Relaxed structures from a DFT study of the aqueous cleavage of the Si-F bond of Si(SiH3)3-F (a cluster model of silicon after a halogen's etch) by water; 1 further explicit water

They can include metastable forms and fragments. Learned potentials proposed many of the starting structures.

The reactants' complex (1 F, 13 H, 2 O and 4 Si atoms, singlet), relaxed in B3LYP-D4 in a continuum of water:
20
pbc="F F F"
Si 2.78 0.015 0.411
Si 0.704 1.121 0.492
Si -0.283 1.486 -1.609
Si -0.757 0.244 2.117
F 1.074 2.652 1.061
O -2.528 -1.999 -0.805
O 0.122 -1.365 -0.428
H 3.88 0.978 0.693
H 3.017 -0.581 -0.929
H 2.844 -1.07 1.425
H -1.684 0.991 -1.634
H -0.307 2.943 -1.918
H 0.481 0.802 -2.684
H -0.989 1.261 3.18
H -0.185 -0.97 2.754
H -2.074 -0.111 1.526
H -2.847 -1.691 -1.668
H -3.016 -1.459 -0.162
H 0.591 -1.648 -1.228
H -0.824 -1.599 -0.594

The products' complex (1 F, 13 H, 2 O and 4 Si atoms, singlet), relaxed in B3LYP-D4 in a continuum of water:
20
pbc="F F F"
Si 0.925 0.844 -2.007
Si 0.246 -0.37 -0.109
Si 1.681 0.118 1.691
Si 0.244 -2.674 -0.562
F -3.356 -1.359 0.394
O -1.73 2.609 0.832
O -1.338 0.052 0.297
H 0.054 0.539 -3.173
H 0.857 2.306 -1.739
H 2.328 0.49 -2.352
H 1.613 1.565 2.029
H 3.081 -0.218 1.319
H 1.306 -0.664 2.9
H -0.657 -2.991 -1.701
H 1.629 -3.083 -0.914
H -0.199 -3.448 0.628
H -1.133 2.902 1.539
H -1.488 3.155 0.066
H -1.515 1.017 0.506
H -2.549 -0.791 0.357

An intermediate (1 F, 13 H, 2 O and 4 Si atoms, singlet), relaxed in B3LYP-D4 in a continuum of water:
20
pbc="F F F"
Si 0.932 0.864 -1.106
Si -0.063 -0.663 0.513
Si 1.675 -0.39 2.084
Si -0.015 -2.513 -0.948
F -1.032 -1.549 1.681
O -2.089 2.575 -0.694
O -1.546 0.434 0.558
H 0.208 1.014 -2.408
H 1.178 2.262 -0.628
H 2.277 0.313 -1.453
H 1.344 0.77 2.962
H 2.974 -0.08 1.425
H 1.888 -1.566 2.976
H -1.279 -2.53 -1.741
H 1.108 -2.416 -1.922
H 0.089 -3.834 -0.266
H -1.484 3.317 -0.529
H -2.132 2.49 -1.661
H -1.73 1.3 0.031
H -2.3 0.199 1.126
